PBEsol run on Mg-doped polar orthorhombic (Pca2_1) ZrO2 with Mg on 3.12% of cation sites, compensating vacancies on 1.56% and uncompensated vacancies on 3.12% of the O sites, fully relaxed, one Zr31MgO61 special quasirandom structure (SQS), single-domain, x_1 along the long axis and x_3 along P, with P referenced to fluorite (remark: not checked against measurements) finished: d31 = 0.3 pm/V, d32 = -2.6 pm/V, d15 = 0.6 pm/V, d24 = 15.7 pm/V